First-principles data

Within HSE06, a vacancy of Si in 3C-SiC (F-43m) (3C polytype, charge +1, spin 1/2, about C2v symmetry, nucleus: C with 3 Si at 1.86 to 1.87 Å, 3.44 Å from the atom with the most spin, mean of 2 alike) (remark: a lower, rearranged state exists; the state is in doubt; may be spin-contaminated) is found to have a ¹³C hyperfine A-tensor eigenvalue closest to zero of -8.13 MHz, a principal ¹³C hyperfine coupling constant of intermediate magnitude of -8.37 MHz, a ¹³C hyperfine principal value A<sub>zz</sub> (largest in magnitude) of -100 MHz and a core polarisation term of the ¹³C isotropic HFCC of 33.9 MHz.
N at an interstitial site in diamond (carbon) (charge 0, spin 1/2, about C2v symmetry, nucleus: C with 4 C at 1.50 to 1.55 Å, 2.22 Å from the atom with the most spin, mean of 4 alike) was studied in HSE06, where its ¹³C hyperfine A-tensor eigenvalue closest to zero equals 33.8 MHz, its principal ¹³C hyperfine coupling constant of intermediate magnitude equals 34.4 MHz, its ¹³C hyperfine principal value A<sub>zz</sub> (largest in magnitude) equals 45.3 MHz and its core polarisation term of the ¹³C isotropic HFCC equals -2.69 MHz.